crystal; symmetry; case; functional; remark; surface energy σ [J m⁻²]
monoclinic Au1 Cl4 K1; P21/c; (001)-oriented surface, 6.0 Å slab; r2SCAN; -; 0.1
tetragonal Mo4 W5; I4/mmm; (100)-oriented surface, 14.1 Å slab; EAM (force field); -; 2.9
tetragonal Ba1 Ga2 Ni2; I4/mmm; (100)-oriented surface, 10.4 Å slab; r²SCAN+rVV10; -; 1.1
monoclinic Bi1 Co1 Zr3; P21/m; (001)-oriented surface, 13.9 Å slab; HSE06; doubtful: it includes the strain energy of another functional's geometry; 1.2